Computed values

Crystal; Symmetry; Functional; Remark; Formation energy per atom [eV/atom]
HfV₂N₃; P6̄m2; DFT (PBEsol); -; -1.3
Ag₂AlAsS₄; P1; PBEsol+D3; doubtful: it includes the strain energy of another functional's geometry; -0.4
KLaPo2; P63/mmc; DFT (PBEsol); -; -1.2
La2AgSi; Pmmm; DFT (PBEsol); -; -0.4